DFT results

When orthorhombic RuSi2 (space group Cmce, no. 64) (temperature: 300) is calculated with Boltzmann equation in PET-MAD, on a structure that the potential relaxed and DFT didn't, the directionally averaged lattice contribution to the thermal conductivity at room temperature (MLFF + BTE) is 14.30 W m-1 K-1, the lattice thermal conductivity (LTC) along the highest-LTC direction, MLFF-based BTE, 300 K is 14.56 W m-1 K-1, the lowest principal lattice thermal conductivity (LTC) at room temperature from a phonon BTE calculation with a machine learning potential (MLP) is 14.10 W m-1 K-1, the ratio of κL along the most conductive direction to that along the least conductive at room temperature (Boltzmann transport, ML interatomic potential) is 1.03, the direction-averaged LTC in the isotopically pure limit at room temperature (MLP-based phonon BTE) is 14.98 W m-1 K-1 and the MLIP-BTE average phonon linewidth normalized by frequency at room temperature is 0.50 %.